Computed values

Calculations on the dissociation of adsorbed N₂H₄ into adsorbed NH₂NH and H on NH-precovered Mo(110) (7.1 NH per nm²) (lateral cell area: 1.12 nm²) with RPBE//rev-vdW-DF2 (remark: the layer has a lower arrangement that the search missed; the layer rearranges into a higher form than its reference, and a lower one may exist; the search may have missed a lower arrangement of the layer) yield an energy barrier for the surface reaction from the adsorbed initial state of 0.75 eV and an ETS(covered) − ETS(clean), both relative to the gas phase of 0.81 eV.

With r2SCAN meta-GGA, we obtain for titanium (space group No. 194) (sheared along [1-100] on (0001), cell otherwise free to relax) (remark: in r2SCAN the structure is unstable, or nearly so, even before it's strained) a strain energy at 1.4% shear strain of 0.6 meV per atom, a strain energy at 3.5% shear strain of 3.5 meV per atom, a strain energy at 7% shear strain of 13.6 meV per atom, a strain energy at 10.5% shear strain of 29.3 meV per atom, a strain energy at 14% shear strain of 49.4 meV per atom and a strain energy at 17.5% shear strain of 72.5 meV per atom.

With ωB97X-D3(BJ), we obtain for gaseous CHBr⁻ (doublet, anion of: bromomethylene) a Hirshfeld charge on C of -0.54 e, a Hirshfeld charge on H of -0.06 e, a Hirshfeld charge on Br of -0.40 e, a net Hirshfeld spin population at the C site of 0.84, a net Hirshfeld spin population at the H site of 0.06 and a net Hirshfeld spin population at the Br site of 0.10.

Calculations on a Si atom (bonded to 3 O at 1.60 to 1.63 Å and 1 C at 1.86 Å; 1.2 Å into the amorphous SiO2 from the interface at the C face (000-1) of 4H-SiC) in a stack of polar-face SiO₂/4H-SiC interface model 2 with HSE06 ΔSCF (remark: atoms' shifts narrowly missed their lab check; one small model of the interface; the frozen core made Si's shifts 12% too large in test molecules; includes this model's interface dipole) yield a Si 2p core-electron binding energy shift (ΔCEBE), with the 4H-SiC interior average set to zero of 1.85 eV.

With rev-vdW-DF2, we obtain for SiI₃ adsorbed on Ru/Si-terminated CsCl-type RuSi(110) a minimum adsorbate–surface I–Ru distance of 2.80 angstrom, a minimum adsorbate–surface Si–Ru distance of 2.32 angstrom and a longest iodine-silicon bond length in the adsorbate of 2.76 angstrom.

With rev-vdW-DF2, we obtain for AlH₂(N(CH₃)₃)(a) → AlH₂(a) + N(CH₃)₃(a) on mixed Al/Ir-terminated IrAl (110) (remark: this method missed its lab check; a bond is so stretched that an adsorbate may be little more than its pieces; only an estimate, as no saddle converged) an energy barrier for the surface reaction from the adsorbed initial state of 0.87 eV.

With r2SCAN+rVV10//rev-vdW-DF2, we obtain for an adlayer of atomic O on Mo/N-terminated β-Mo2N(001) (1.08 nm² cell) (remark: not checked against measurements; the surface itself rearranges) an integral formation energy per adsorbate at 13.0 nm⁻², referred to gaseous O₂ of -3.01 eV.

With r2SCAN meta-GGA, we obtain for an O atom (bonded to 2 In, 1 Ga and 1 Zn at 1.90 to 2.24 Å) in amorphous form of InGaZnO₄ (quenched sample no. 5, free of defects) (remark: such values missed their lab check; a learned potential made the glass; the sign means little, as η is near 1) a nuclear quadrupole coupling constant C_Q of ¹⁷O of -1.72 MHz and an EFG asymmetry parameter η of 0.95.

Calculations on gas-phase GeF₃Cl fragmenting into GeF₂Cl and atomic fluorine with PBE0-D3(BJ)//ωB97X-D3(BJ) (remark: not checked against measurements) yield a ΔE_diss(0 K) of 5.04 eV.

With binary-encounter-Bethe (BEB) theory on Hartree-Fock orbitals with an ωB97M-V threshold, we obtain for gaseous Me2O (name: dimethyl ether) (remark: not checked against measurements) a Maxwellian electron-impact ionization rate coefficient at Te = 2 eV of 1.1e-16 m³/s, a Maxwellian electron-impact ionization rate coefficient at Te = 3 eV of 9.7e-16 m³/s, a Maxwellian electron-impact ionization rate coefficient at Te = 5 eV of 7.2e-15 m³/s and a Maxwellian electron-impact ionization rate coefficient at Te = 10 eV of 4.3e-14 m³/s.

With rev-vdW-DF2, we obtain for Hf(NMe2)4 adsorbed on bare NiAl(110) (molecular adsorbate, areal density 1.08 nm⁻²) (remark: the same calculation in r2SCAN+rVV10 missed its lab check) a ΔE_ads (negative means binding) of -2.16 eV.

Calculations on a surface O atom (bonded to Ir, and to Si of the adsorbate; 0.8 Å above the adsorbate-free surface's top heavy atom) beside reacted SiCl4 (split into Cl3Si (on Ir and O) and Cl (on Ir)) on Ir(111), with a quarter layer of O in fcc hollows (2×2) (coverage 0.98 per nm²) with r2SCAN+rVV10 (remark: other products may be lower) yield a bond length d(O-Ir) of 2.04 angstrom and an O–Si(ads) bond length of 1.57 angstrom.